## SiTeS (P2₁/c)
DFT-r2SCAN results
formation energy: -0.4 eV/atom

## PtSnSe (P2₁3), carriers: holes
HSE06 with spin-orbit coupling where it matters, averaged at 300 K, over all directions results
mean hole mass in HSE06: 0.30 mₑ

## brannerite-type CuV₂O₆ (C2/m)
r2SCAN+U results
density: 4.39 g/cm³
energy above competing phases: 1 meV/atom

## NaCa₂OsO₆ (P2₁/c)
r2SCANh results
formation energy: -2.1 eV/atom

## LaIr₂Ge₂ (P4/nmm), (201) surface
DFT-r2SCAN results
work function: 3.6 eV

## Ti₄CN₃ (I4/mmm)
DFT-r2SCAN results
shear modulus: 210 GPa
Young's modulus: 507 GPa

## Y11Ni4Al9 (Cmmm)
DFT-r2SCAN results
phonon-limited resistivity at 300 K along the best direction in r2SCAN: 26.35 μΩ cm
ratio of the highest to the lowest resistivity by direction in r2SCAN: 5.84
phonon-limited resistivity at 77 K by Ziman's formula in r2SCAN: 8.55 μΩ cm
rise of the phonon-limited resistivity with temperature at 300 K: 0.365 % per K
Drude lifetime of the electrons at 300 K in r2SCAN: 13.5 fs
plasma energy in r2SCAN: 2.55 eV

## Sc₃Se (Cmcm)
DFT-r2SCAN results
density: 4.17 g/cm³
energy above competing phases: 26 meV/atom
cohesive energy: 4.54 eV/atom
states at Fermi level: 0.68 per eV per atom